Computed values

Formula & Space group & Method & Remark & Bulk modulus [GPa] \\
\hline
Nb2RuMo & #47 & r²SCAN & - & 236 \\
Hf2IrCo3 & #166 & PBEsol & doubtful: it relaxed to a cell whose proportions differ from the given one's by over 8% & 233 \\
LuAlCl6 & C2 & rVV10 & - & 19 \\
LiMgCuSn & #216 & LDA & - & 71 \\
Ti3Zn2CuGa6 & #12 & PBEsol & - & 123 \\
Bi3AlO & #221 & MACE-MPA-0 (machine-learned potential) & - & 73 \\
Rb6OTe2 & P-3m1 & PBEsol+D4 & - & 17 \\
KInO2 & P63/mmc & HSE06 & - & 99 \\